Simulation summary

Q: What does r2SCAN + T-matrix and Boltzmann transport give for a substitutional P impurity at the O site in c-diindium trioxide (charge +3, P relaxed off the site, like an interstitial beside a vacancy, no free-carrier scattering, 1e20 defects/cm³) (remark: this method missed its lab check on dopants that give free carriers; the defect's scattering is probably a little low)?
A: The mean defect-induced phonon scattering rate at 0.5 THz is 0.38 ns⁻¹, the mean defect-induced phonon scattering rate at 1 THz is 7.9 ns⁻¹, the mean defect-induced phonon scattering rate at 1.5 THz is 81 ns⁻¹, the mean defect-induced phonon scattering rate at 2 THz is 230 ns⁻¹, the mean defect-induced phonon scattering rate at 3 THz is 180 ns⁻¹ and the mean defect-induced phonon scattering rate at 4 THz is 170 ns⁻¹.

Task: estimate the r2SCAN meta-GGA result for a substitutional Ag impurity at the Zr site in monoclinic zirconium(IV) oxide (net spin 0 μB at charge -1 and 1 μB at charge -2) (remark: such barriers missed their lab check, and real ones can be far lower).
Answer: classical electron trapping barrier from configuration-coordinate potential energy curves, defect charge -1 before capture 0.63 eV and Marcus electron-capture barrier, q = -1 0.63 eV

Q: What does HSE06 on r2SCAN geometries give for an O atom (bonded to 4 In; 3.81 Å from the defect) at an O vacancy (charge 0; the missing O was bonded to 2 In and 1 Ga; nearest metals Ga at 1.6 Å, In at 2.0 Å, In at 2.6 Å, In at 3.1 Å and In at 3.4 Å) in amorphous In-Ga oxide (In:Ga = 2:1) (remark: such values missed their lab check; a learned potential made the glass)?
A: The ¹⁷O quadrupolar coupling constant C_Q is -2.98 MHz.

Q: What does r2SCAN+rVV10//rev-vdW-DF2 give for the reaction Ti(N(CH3)2)2Cl2(g) + 3/2 N2H4(g) → TiN(s) + 2 CH3NCH2(g) + 2 HCl(g) + 2 NH3(g) (remark: this method missed its lab check, putting depositions too far uphill)?
A: The ΔE_elec of reaction is 0.52 eV, the ΔG_rxn (200 °C, each gas at 1 bar) is -2.17 eV, the ΔG_rxn (300 °C, each gas at 1 bar) is -2.64 eV and the ΔG_rxn (400 °C, each gas at 1 bar) is -3.11 eV.

Task: estimate the rev-vdW-DF2 result for the bond scission of adsorbed CH3CH that gives CH3* and CH* on the Al-terminated (100) surface of NiAl (remark: this method missed its lab check).
Answer: activation energy (Ea) relative to the adsorbed reactant state 1.96 eV

Q: What does a collision-limit estimate on ωB97M-V//PBE0-D3(BJ) with Lindemann falloff give for the gas-phase reaction Co(Me-amd)2 → Co(Me-amd) + Me-amd (Me-amd: N,N'-dimethylacetamidinate) (remark: not checked against measurements; a ground state's spin is unsure)?
A: The log10 of the upper limit to the rate constant in s⁻¹ at 300 °C in 100 Pa of N2 is -16.0.

Q: What does r2SCAN with half a core hole give for an O atom (of a hydroxyl; neighbours Ga at 1.87 Å (which has 4 O), Ga at 1.98 Å (5 O); H at 0.967 Å; 0.97 Å from the defect) at interstitial H (charge +1; as a hydroxyl; nearest metals Ga at 2.4 Å, Ga at 2.4 Å, Ga at 2.8 Å, Ga at 3.0 Å and Ga at 3.3 Å) in amorphous Ga2O3 (a-Ga2O3) (remark: such values missed their lab check; a learned potential made the glass)?
A: The O K-edge absorption onset shift relative to the same atom without the defect is 2.60 eV and the E_centroid(with defect) − E_centroid(without defect) for the same atom's O K-edge absorption is 1.35 eV.

Q: What does r2SCAN meta-GGA give for the Cu-vacancy pair (Cu_{Zn}–Vac_{Zn}) in zincite (zinc monoxide) (net spin 3 μB at charge 0 and 2 μB at charge -1) (remark: such energies were too low in their lab check)?
A: The Eem for electron capture at q = 0 (vertical, if radiative) is 0.78 eV and the vertical optical ionization energy, hole to the valence band, initial charge state 0 is 0.48 eV.

Q: What does DFT (PBEsol) give for Fe_3 cluster on the clean RuO2(110) surface (lowest form found, unreacted with the surface) (remark: the same calculation in r2SCAN+rVV10 missed its lab check; rests on an intact structure that is metastable against reacting with the surface; the slab's magnetism may be an artefact)?
A: The Eb = [n E_adatom/slab − E_cluster/slab − (n − 1) E_slab]/n is 0.40 eV, the energy to remove one atom from the cluster as an isolated adatom is 0.72 eV, the energy per metal atom referenced to the bulk phase of the metal is 0.96 eV and the average energy per atom needed to remove all atoms of the cluster from the surface to vacuum as free atoms is 4.70 eV.

Task: estimate the HSE06 hybrid DFT result for the B-Mg pair (B_{C}–Mg_{Si}) in 4H-carborundum (P63mc, hexagonal) (on the hexagonal site of Si and the quasi-cubic site of C, net spin 2 μB at charge +1 and 1 μB at charge 0, in a metastable form at charge +1) (remark: one charge is never the lowest (negative U)).
Answer: (0/+) CTL above the VBM 0.27 eV and (0/+) CTL below the CBM 2.87 eV

Task: estimate the transition-state theory on RPBE with r2SCAN+rVV10's prefactor result for a single copper adatom at an A-type step, with its square microfacet, on Mg(0001) (remark: the same calculation in r2SCAN+rVV10 missed its lab check on barriers; the adatom is metastable, as it's lower once it enters or rearranges the surface; the prefactor is assumed, and may be tenfold off; only a scale, as the barrier is under 3 kT).
Answer: exchange-mediated step-descent rate per path, 25 °C 6.9e+11 s⁻¹, exchange-mediated step-descent rate per path, 100 °C 7.7e+11 s⁻¹, exchange-mediated step-descent rate per path, 250 °C 8.7e+11 s⁻¹ and exchange-mediated step-descent rate per path, 400 °C 9.3e+11 s⁻¹

Task: estimate the r2SCAN with HSE06 band edges result for a substitutional C impurity at the Al site in rhombohedral aluminium trifluoride (remark: a charge may not be stable; this method missed its lab check).
Answer: minimum stable charge state -4 e

Q: What does DFT-LDA give for 2D HfOBr2 (monolayer, NbOI2 prototype) (relaxed from a polar start) (remark: the same calculation in r2SCAN+rVV10 missed its lab check; it has no polar well)?
A: The polar displacement of the metal sublattice along the M–O chain axis is 0.000 Å.

Q: What does HSE06 on r2SCAN geometries give for an O atom (bonded to 2 In and 1 Ga; 2.18 Å from the defect) at an O vacancy holding one H (charge -1; as H on metal; the missing O was bonded to 1 In and 3 Ga; nearest metals In at 1.5 Å, Ga at 1.7 Å, Ga at 2.1 Å, Ga at 2.7 Å and Ga at 3.0 Å) in a-In-Ga-O (cation ratio In:Ga = 1:1) (remark: such values missed their lab check; a learned potential made the glass; metals trap two of the electrons, and in HSE06 such forms are almost never as stable as charge +1; includes a lasting rearrangement of the glass; the sign means little, as η is near 1)?
A: The ¹⁷O quadrupolar coupling constant C_Q is -5.89 MHz.

Q: What does r2SCAN meta-GGA give for an In atom (bonded to 4 O; to 5 O without the defect; 2.43 Å from the defect) at an O vacancy (charge 0; the missing O was bonded to 4 In; nearest metals In at 1.8 Å, In at 2.0 Å, In at 2.4 Å, In at 2.7 Å and In at 3.9 Å) in In-Ga-Zn oxide (amorphous, 10:1:1 metal atomic ratio) (remark: such values missed their lab check, which had only other elements; a learned potential made the glass)?
A: The quadrupole coupling constant C_Q of ¹¹⁵In is -256 MHz and the EFG asymmetry parameter η is 0.45.

Q: What does HSE06 hybrid DFT give for a substitutional Co impurity at the B site in boron nitride (F-43m, cubic) (charge 0, spin 1, about Cs symmetry, nucleus: B with 4 N at 1.51 to 1.57 Å, 2.63 Å from the atom with the most spin) (remark: in a test radical the isotropic part was over 25% off the all-electron value)?
A: The ¹¹B Fermi contact term A_iso is 1.31 MHz and the A_dip(¹¹B) (A∥ = A_iso + 2A_dip) is 1.11 MHz.

Q: What does HSE06 on r2SCAN geometries give for an In atom (bonded to 4 O; 3.70 Å from the defect) at an O vacancy holding one H (charge -1; as H on metal; the missing O was bonded to 2 Ga and 1 Zn; nearest metals Ga at 1.5 Å, Ga at 1.7 Å, Zn at 2.3 Å, Ga at 3.2 Å and Ga at 3.3 Å) in In-Ga-Zn oxide (amorphous, 1:3:2 metal atomic ratio) (remark: such values missed their lab check, which had only other elements; a learned potential made the glass; metals trap two of the electrons, and in HSE06 such forms are almost never as stable as charge +1)?
A: The quadrupole coupling constant C_Q of ¹¹⁵In is -171 MHz.

Q: What does r2SCAN meta-GGA give for the Si-O pair (Si_{Hf}–O_{i}) in ferroelectric orthorhombic hafnium(IV) oxide (charge +2, at a 3-fold site of O, C1 symmetry, atom: the defect's Si, with 5 O as neighbours)?
A: The largest wavenumber from the one-atom partial Hessian (rest of the lattice frozen) is 661 cm^-1, the Einstein wavenumber along the intermediate principal axis (all other atoms fixed) is 613 cm^-1 and the Einstein-oscillator wavenumber ν̃_E for one atom vibrating along its axis of smallest force constant in an otherwise rigid lattice is 494 cm^-1.

Task: estimate the r2SCAN molecular dynamics result for the recoil ejection of WCl2 from the surface of initially bare W(110), then modified (added Cl: 7.1 per nm²) (kick along the outward normal to the group WCl2 as a whole with ligands that it shared with its neighbours, which has 10 W-W and 4 Cl-W bonds to the surface and whose W lies 1.93 Å below the highest atom, 0.85 nm² cell at 0 K) (remark: not checked against measurements).
Answer: estimated residual outward kinetic energy of WCl2 after escape, for a recoil energy of 11.87 eV 0.21 eV and estimated residual outward kinetic energy of WCl2 after escape, for a recoil energy of 17.65 eV 6.07 eV

Q: What does RPBE//rev-vdW-DF2 give for the reaction Ir(EtCp)(chd)* → Ir(EtCp)* + chd* on Ir(111) precovered with 5.0 O per nm² (1.61 nm² cell, chd: 1,3-cyclohexadiene) (remark: the path may rise further; any barrier to entering the layer is left out; only an estimate, as no saddle converged)?
A: The transition-state energy referenced to the vapour-phase reactant is 0.65 eV.

Task: estimate the r2SCAN meta-GGA result for Y- and W-codoped o-Hf0.5Zr0.5O2 (Pca2₁), Y at 6.25% and W at 3.12% of the cation sublattice (stress-free, one quasi-random Zr15Hf14Y2WO64 cell, uniform polarization reversal with oxygen crossing the cation planes, through Pbcm) (remark: not checked against measurements).
Answer: energy barrier for polarization reversal 159.6 meV per formula unit, energy offset of the reversed-polarization state from the starting state, without dopant migration 1.9 meV per formula unit and Psp (half the switching charge along c) 69.0 μC/cm²

Task: estimate the r2SCAN meta-GGA result for diffusion of interstitial Fe in alpha-quartz germanium(IV) oxide (path: the lowest for long-range travel along one line, charge +3) (remark: the supercell may bias an open shell's anisotropy; not checked against measurements).
Answer: diffusion barrier at -1.5% volume change under isotropic (hydrostatic) strain 0.402 eV, diffusion barrier at +1.5% volume change under isotropic (hydrostatic) strain 0.375 eV, activation energy for migration under -2% biaxial strain in the (001) plane 0.459 eV, activation energy for migration under +2% biaxial strain in the (001) plane 0.282 eV, activation energy for migration in the most favorable orientation, uniaxially stressed along [100] to -1% strain 0.392 eV and activation energy for migration in the most favorable orientation, uniaxially stressed along [100] to +1% strain 0.365 eV

Task: estimate the r2SCAN meta-GGA result for a pair of hydrogen interstitials in molybdenum (Im-3m, cubic) (108-site supercell, 1.87 Å apart, sharing 2 host neighbours, each H beside 4 Mo).
Answer: V_rel(pair) − ΣV_rel(isolated defects) 0.0 Å3, largest displacement among the host lattice atoms 0.11 Å, net Bader charge of hydrogen -0.50 e and shortest H-Mo interatomic distance 1.81 Å

Task: estimate the optB88-vdW//rev-vdW-DF2 result for the reaction Ru(chd)(CO)3* + O* → Ru(cyclo[CH2CHCHCHCHCH])(CO)3* + OH* on Ru(10-15) (chd: 1,3-cyclohexadiene) (remark: the same calculation in rev-vdW-DF2 missed its lab check; the barrier may be far too high, as the path may not begin at the reactant's lowest pose).
Answer: transition-state energy relative to the separately adsorbed reactants 1.90 eV